Computed values

With HSE06 hybrid DFT, we obtain for SbSO (space group I4/mmm, #139) (at 2 GPa) an average volume per atom of 16.8 Å3/atom.